[PBEsol on HSE06 geometries] Si-I, substitutional niobium dopant (Nb_Si), charge -1, spin 1, about Td symmetry, nucleus: Nb with 4 Si at 2.50 Å, part of the defect and with the most spin (remark: not checked against measurements): quadrupole coupling eQVzz/h of ⁹³Nb = 0.00 MHz